Q: What does PBEsol+DMFT give for CoCu$_6$Al (R$\bar{3}$m)?
A: The maximum PM-phase persistent d-shell moment is 1.314 μ_B, the maximum equal-time d-shell moment is 1.696 μ_B and the ratio of the quasiparticle effective mass to the band mass is 3.592.

Q: What does LAK give for a neutral Pt vacancy in MgPtPdGe (F-43m) (32-atom cell, from the pure elements) (remark: doubtful: it includes the strain energy of another functional's geometry)?
A: The defect formation energy is 0.9 eV.

In experiments on Ag2CO3 (monoclinic, P21/m), the band gap is 2.5 eV.
Q: What does HSE06 give for silver carbonate (P$\bar{6}$) (remark: doubtful: it relaxed to a cell whose proportions differ from the given one's by over 8%)?
A: The calculated maximum bandgap in the neighbourhood of the Fermi energy is 1.965 eV and the calculated HOMO-LUMO gap is 1.965 eV.

Q: What does r2SCAN give for the (010) surface of Ta3Mo (Immm) (6.9 Å film)?
A: The vacuum work function is 4.8 eV.

Task: estimate the PBEsol result for the (101) surface plane of Fe$_3$B$_2$ (P4/mbm) (5.0 Å thin film).
Answer: average DOS within approximately ±0.2 eV of the Fermi level 0.744 states/eV per atom, DOS spin polarization near E$_F$ -31.59 % and largest atomic spin magnetic moment 2.406 μ_B

Q: What does r²SCAN+D3(BJ)-ATM give for the (11-20) surface of ScInN2 (P3m1) (5.3 Å film) (remark: doubtful: it includes the strain energy of another functional's geometry)?
A: The surface energy is 1.8 J/m².

Task: estimate the PBEsol result for substitutional vanadium on the Cr site (site 1 of 3) in TlCr$_5$Se$_8$ (P$\bar{1}$) (1 in every 10 substituted).
Answer: ΔE$_{sub}$ -0.3 eV

Task: estimate the HSE06 result for a neutral vacant N site in Hf$_4$NO (P$\bar{1}$) (36-atom supercell).
Answer: average DOS within approximately ±0.4 eV of the Fermi level 0.329 states/eV per atom

Q: What does HSE06+D3 give for a sheet of InGaSTe (R3m) (2 layers)?
A: The calculated E$_{gap}$ is 1.8 eV.

Task: estimate the HSE06 result for La$_2$Ir$_2$Al$_2$Ga (C2/m).
Answer: average DOS within approximately ±0.4 eV of the Fermi level 0.455 states/eV per atom, Hill shear modulus 45.55 GPa, modulus of elasticity (Hill average) 119.4 GPa, highest phonon frequency at q = 0 for the cell used in the calculation 325.6 cm-1, ν$_{VRH}$ 0.310 and longitudinal sound speed in the polycrystalline material 4.295 km/s

Q: What does LDA give for a neutral vacant P site in Ga$_3$PAs$_2$ (C222) (24-atom supercell)?
A: The calculated HOMO-LUMO gap is 0.000 eV.

Task: estimate the r2SCAN result for substitutional I on the Te site in Hf$_3$TiSe$_6$Te$_2$ (P2/m) (1 in every 4 substituted).
Answer: average DOS within approximately ±0.4 eV of the Fermi level 0.344 states/eV per atom

Q: What does PBEsol give for a neutral vacant In site in Y$_3$Pt$_2$AgIn$_3$ (P31m) (27-atom supercell)?
A: The average DOS within approximately ±0.4 eV of the Fermi level is 0.536 states/eV per atom.

Task: estimate the HSE06 result for substitutional Al on the Ga site in Ti$_6$ZnGa (Pm$\bar{3}$) (1 in every 4 substituted).
Answer: ΔE$_{sub}$ 0.4 eV

Q: What does N12 give for substitutional S on the O site (5-fold site) in Sr$_2$CrNbO$_6$ (C2/m) (1 in every 18 substituted) (remark: not the ground state; doubtful: it includes the strain energy of another functional's geometry)?
A: The ΔE$_{sub}$ is 4.2 eV.

Task: estimate the LDA result for NaLiMnBr$_2$Cl$_2$ (Pm).
Answer: net magnetic moment μ 0.7 Bohr magnetons per atom

Q: What does HISS give for the (11-20) surface of CaYCu2Ge2 (P-3m1) (4.2 Å film)?
A: The average DOS within approximately ±0.2 eV of the Fermi level is 0.326 states/eV per atom.

Task: estimate the PBEsol result for substitutional Cl on the N site (site 1 of 4) in ZrTi$_6$N$_7$ (I4/mmm) (dopant: Cl, 14.3%).
Answer: average DOS within approximately ±0.4 eV of the Fermi level 0.452 states/eV per atom

Q: What does PET-OMat-S+D3(BJ) (machine-learned potential) give for the (11$\bar{2}$0) surface plane of KCuTe (P6$_3$/mmc) (11.0 Å thin film)?
A: The surface energy is 0.6 J/m².

Task: estimate the r2SCAN result for the (10-10) surface of BaMo3Se3 (P63/m) (7.7 Å film).
Answer: surface energy 0.4 J/m²

Task: estimate the GAM result for the (010) surface plane of CoPt$_3$Ni$_2$ (Cmmm) (17.0 Å thin film).
Answer: vacuum work function 5.0 eV

Task: estimate the LDA result for a neutral As-on-Sb antisite (site 2 of 2) in Al4As3Sb (P3m1) (64-atom cell, from the pure elements) (remark: doubtful: it includes the strain energy of another functional's geometry).
Answer: defect formation energy -0.7 eV

Task: estimate the HSE03 result for the (001) surface plane of BaCaSn (Pnma) (14.3 Å thin film).
Answer: calculated E$_g$ (direct) 0.585 eV

Q: What does PBEsol give for substitutional Re on the Li site in lithium niobite (P6$_3$/mmc) (1 in every 8 substituted)?
A: The calculated maximum bandgap in the neighbourhood of the Fermi energy is 0.461 eV and the calculated HOMO-LUMO gap is 0.461 eV.